First-principles data

With DFT-HSE06, we obtain for NiTa3W2 (Cm) a mean atomic volume of 16 Å3/atom.
With DFT-r2SCAN, we obtain for NaMgSbI6 (P312) a compression modulus of 16 GPa.
With DFT-r2SCAN, we obtain for CuRhLa2Ge4 (Amm2) (remark: doubtful: it includes the strain energy of another functional's geometry) an E_form of -0.8 eV/atom.
With optB88-vdW, we obtain for SnGeO3 (P21/m) a hole eff. mass (directional harmonic avg.) of 1.418 m_0.
Calculations on Ni7Co2Fe3 (C2) ((001) in-plane biaxial strain of +1%) with PET-OMat-S (machine-learned potential) yield a strain energy Es of 2.686 meV/atom and an average in-plane normal stress (+ tensile, − compressive) of 3.835 GPa.
Calculations on ordered W0.5Mo0.5Se2 (P-6m2) (ordered, space group P-6m2, 50% unlike pairs) with SevenNet-0+D3(BJ) (machine-learned potential) yield a mean atomic volume of 20 Å3/atom.
Calculations on ordered Sn0.25Ge0.75O2 (C2/m) with DFT-PBEsol yield an electron band mass of 0.21 m_0.
With DFT-r2SCAN, we obtain for Mo2PbCaO8 (I-4) a mean atomic volume of 14 Å3/atom.
Calculations on Ni2Cu2Co (I4mm) with PET-OMat-S (machine-learned potential) yield a C44 of 109.4 GPa, a Poisson's ratio νH in the Hill approximation of 0.317, a longitudinal sound velocity vl (polycrystalline) of 5.515 km s⁻¹, a transverse sound velocity vt of the polycrystalline aggregate of 2.853 km s⁻¹ and an elastic Debye temperature θD of 425.6 K.
Calculations on PtPd2V3 (P4/mmm) with RPA@r²SCAN yield an E_form of -0.4 eV/atom.
With PET-OMat-S (machine-learned potential), we obtain for CuNiBa6 (P-31c) (remark: without LO-TO splitting) an ω_max(Γ) of 108 cm^-1.
With optPBE-vdW, we obtain for C12H4F4Br2O2 (P-1) (remark: doubtful) an electron band mass of 2.44 m_0.
With DFT (LDA), we obtain for Bi2FeRhO8 (Cmmm) a calculated VBM–CBM gap of 0.0 eV.
With WC, we obtain for LiBGeS4 (C2) (remark: doubtful: it includes the strain energy of another functional's geometry) an E − E(I-4 order, 100% unlike pairs) of 126.8 meV/atom.
Calculations on Ag2SbInTe4 (C2) with PET-OMat-S (machine-learned potential) yield a frequency of the lowest Γ-point optical mode (negative values denote imaginary frequencies) of 21.39 cm^-1.
With DFT-PBEsol, we obtain for Zn2Pb4Se5Te (P-3m1) (remark: without LO-TO splitting) an ω_max(Γ) of 158 cm^-1.
Calculations on AlAgPtRu (F-43m) with DFT-PBEsol yield a density of 12.04 g cm⁻³, a mean nearest-neighbor separation of 2.682 Å, a length of lattice vector a of 6.195 Å and an average of the 8 shortest interatomic distances from the Ag site of 2.682 Å.
With r²SCAN+rVV10, we obtain for GeSb6S10 (R-3m) (pressurized to 0.5 GPa) a calculated lowest direct band-gap energy E_dir of 0.496 eV.
With DFT-PBEsol, we obtain for Sc3Ga2N5 (I-4m2) (-3.6% biaxial strain in the (001) plane, other dimensions held) an electron band mass of 0.82 m_0.
With revTPSS, we obtain for Ca3Ag2In (P4/mmm) (remark: doubtful) a mean density of states in a window of roughly ±0.2 eV centred on EF of 0.669 states/eV per atom.
With DFT-r2SCAN, we obtain for Hg2Cs2Br2I3Cl (Pm) (ε_[001] = +0.8%, uniaxial) a length of lattice vector a of 8.065 Å, a b-axis length of 6.778 Å, a lattice constant c of 8.809 Å, a density of 4.526 g cm⁻³, a mean nearest-neighbor separation of 2.825 Å and a shortest I–X distance (X in the first shell) of 2.743 Å.
Calculations on Tl2MnSiS4 (I-42m) (on the lattice of Tl2MnSiSe4) with r²SCAN+rVV10 yield an electron band mass of 0.34 m_0.
With DFT (LDA), we obtain for SiSb (R3m) a compression modulus of 34 GPa.
Calculations on In3VTi4 (I4/mmm) (ε_[100] = +3%, uniaxial) with DFT (LDA) yield a mean density of states in a window of roughly ±0.2 eV centred on EF of 0.669 states/eV per atom.